Calculated properties

r²SCAN+rVV10 run on orthorhombic Nb2NiSe5 (Cmcm, No. 63) finished: sunlight absorbed by an opaque piece = 60 %, daylight through a 10 nm film = 39 %, width of hyperbolic range = 0.12 eV, mean interband ε2 from 800 to 2500 nm = 11
r2SCAN run on monoclinic CaGaTeO5 (C2/c, No. 15) finished: sunlight absorbed by an opaque piece = 79 %, daylight through a 10 nm film = 97 %, width of hyperbolic range = 1.05 eV, mean interband ε2 from 800 to 2500 nm = 1.1